compound & system & method & remark & adsorption energy E_ads (negative = exothermic) [eV] \\
\hline
HfCp(NMe2)3 adsorbed on chlorinated monoclinic HfO2(-111), with 2.3 terminal Cl and 6.9 bridging Cl per nm² & molecular adsorption, coverage 0.76 nm⁻² & r2SCAN+rVV10 & not checked against measurements & -0.74 \\